DFT results

When ordered Ag2HgSi0.5Ge0.5S3Te (Pm) is calculated with PBEsol, the ΔEf is -0.22 eV per atom.
When the (001) surface of BaCa2Sn (Cmcm) (9.0 Å film) is calculated with HSE06, the density of electronic states g(E) within roughly 0.2 eV on either side of the Fermi level is 0.950 states/eV per atom.
When Ni2Hf3Si4 (C2/m) is calculated with TM (remark: doubtful: it includes the strain energy of another functional's geometry), the ΔEf is -0.90 eV per atom.
We ran RPA@PBEsol on PdNi5Co2 (Pm) (remark: doubtful: it includes the strain energy of another functional's geometry) and found that its mixing energy relative to CoNi3 and CoPd3 in the R-3m structure is 27.83 meV atom⁻¹.
When a neutral Zn_Sn center (site 2 of 4) in a sheet of ordered Mg0.5Zn0.5Sn2O3 (36-atom cell, from the pure elements) is calculated with LDA (remark: doubtful: it includes the strain energy of another functional's geometry), the defect formation energy is 0.40 eV.
We ran HSE06 on a Ge_P center in SnMgP2O8 (C2/m) (1 in 6) and found that its unit-cell edge length a is 8.013 Å, its b-axis lattice constant is 5.301 Å, its c is 6.556 Å, its avg. dopant–NN distance (4 neighbors) is 1.742 Å and its atomic volume change ΔΩ/Ω0 is 0.598 %.
We ran PET-MAD-S 1.6 (machine-learned potential) on Hg2MgSe3 (Cm) and found that its ΔEf is -0.65 eV per atom.
When Ga4NiPd2Ca(10-10) (R-3m) (4.8 Å film) is calculated with r2SCAN, the density of electronic states g(E) within roughly 0.2 eV on either side of the Fermi level is 0.474 states/eV per atom.
We ran PBEsol on PdAg3PtNb (Pm) and found that its incompressibility is 171 GPa.
We ran PBEsol on a Ca_Mg center (site 2 of 2) in ScMg4Se5 (I4/mmm) (1 in 20) and found that its density of electronic states g(E) within roughly 0.4 eV on either side of the Fermi level is 0.223 states/eV per atom.
We ran r2SCAN on an Ag_Bi center in Bi2Si3O9 (P6_3/m) (1 in 4) and found that its net magnetic moment of the simulation cell (spin only) is 2 Bohr magnetons and its largest local magnetic moment (spin contribution) is 0.680 Bohr magnetons.
We ran HSE06+D3 on Y2CI2 (R-3m) and found that its theoretical minimum direct band gap is 1.598 eV and its hole effective mass mh* harmonically averaged over directions is 0.450 mₑ.
When Bi2SnBa(110) (Cmcm) (9.0 Å film) is calculated with r2SCAN, the work function φ is 2.74 eV.
When the (100) surface of MgZn3O4 (I4/mmm) (10.6 Å film) is calculated with r2SCAN+D4, the surface formation energy is 1.08 J/m².
When Al4PtCoRu2 (Cmmm) is calculated with r2SCAN, the density of electronic states g(E) within roughly 0.4 eV on either side of the Fermi level is 0.382 states/eV per atom, the degree of spin polarisation around EF is -3.47 % and the largest local magnetic moment (spin contribution) is 0.897 Bohr magnetons.
When a (10-11) film of Zr3O2 (about 12 Å thick, with Sn for the outermost Zr) is calculated with PBEsol, the density of electronic states g(E) within roughly 0.2 eV on either side of the Fermi level is 0.316 states/eV per atom.
When a S_Br center in a sheet of RhTeBr (1 in 12) is calculated with HSE06, the substitution energy is 1.20 eV.
We ran PBEsol on Mg2Zn4SSe5 (P3m1) and found that its shear modulus (VRH average) is 21.57 GPa, its aggregate Young's modulus Y (VRH) is 57.72 GPa, its single-crystal elastic constant C11 is 90.84 GPa and its single-crystal elastic constant C12 is 45.46 GPa.
When Ga2Zn4Y (Cmmm) is calculated with PET-MAD-S 1.6 (machine-learned potential) (remark: without LO-TO splitting), the maximum zone-center phonon frequency (no LO-TO splitting) is 245 cm^-1.
When IrAsTe (P2_13) is calculated with MS2, the absorption edge at α = 10 μm⁻¹ is 1.845 eV, the reflectivity R(λ = 589 nm) is 49.89 %, the real refractive index (589 nm) is 5.611, the imaginary refractive index (589 nm) is 1.041, the real refractive index (193 nm) is 1.433 and the imaginary refractive index (193 nm) is 2.691.
When an In_Ge center in Cs2GeSb2 (C2/c) (1 in 6) is calculated with PBEsol, the substitution energy is 0.07 eV.
We ran r2SCAN on Ni5RhTi6(100) (C2/m) (19.1 Å film) and found that its work function φ is 4.05 eV.
We ran DD-RSH-CAM on a neutral Mo_Te center in ordered MoS1.5Te0.5 (Pmc2_1) (24-atom cell) and found that its theoretical widest DOS gap near the Fermi level EF is 0.890 eV, its theoretical electronic gap between occupied and empty levels is 0.890 eV, its net magnetic moment of the simulation cell (spin only) is 2 Bohr magnetons and its largest local magnetic moment (spin contribution) is 2.357 Bohr magnetons.
When AgAuMn(110) (I4mm) (9.4 Å film) is calculated with PBEsol, the net spin moment is 1.37 μ_B/atom.
When BaN3Cl(010) (P2_1/m) (4.4 Å film) is calculated with r2SCAN, the IP is 6.44 eV.
When a Sc_Zr center (6-fold site) in hexagonal zirconium monoxide (5.56% Sc) is calculated with r2SCAN, the density of electronic states g(E) within roughly 0.4 eV on either side of the Fermi level is 0.110 states/eV per atom.
When an Au_Pt center (next to 3 Ge, 5 Pt and 2 Si) in ordered Pt3Ge1.5Si0.5 (C2/m) (1 in 18) is calculated with LDA (remark: doubtful: it includes the strain energy of another functional's geometry), the substitution energy is 0.89 eV.
We ran HSE06 on ordered BaAgAs0.5Sb0.5(11-20) (P-6m2) (4.7 Å film) (remark: doubtful: it includes the strain energy of another functional's geometry) and found that its surface formation energy is 0.62 J/m².
When Bi2Fe(101) (I4/mcm) (4.4 Å film) is calculated with HSE06, the density of electronic states g(E) within roughly 0.2 eV on either side of the Fermi level is 0.304 states/eV per atom and the degree of spin polarisation around EF is 25.26 %.
When the (010) surface of Ga3Al2P2Sb3 (Cm) (4.1 Å film) is calculated with PBEsol, the surface formation energy is 0.56 J/m².
When Co3IrTe8 (C2/m) is calculated with PBEsol, the density of electronic states g(E) within roughly 0.4 eV on either side of the Fermi level is 0.612 states/eV per atom.
We ran HSEsol on PtTiS4 (I4_1md) and found that its theoretical band gap is 0.00 eV.